DFT results

InGaZnO$_4$ (amorphous), Ga atom (bonded to 4 O and 1 H; to 4 O without the defect; 1.86 Å from the defect) at an O vacancy holding one H (charge +1; as H on metal; the missing O was bonded to 1 Ga and 2 Zn; nearest metals Zn at 1.9 Å, Zn at 2.1 Å, Ga at 2.1 Å, Zn at 2.8 Å and In at 3.3 Å) by HSE06 on r2SCAN geometries (remark: such values missed their lab check; a learned potential made the glass; includes a lasting rearrangement of the glass) -> quadrupole coupling C_Q of ⁷¹Ga -17.5 MHz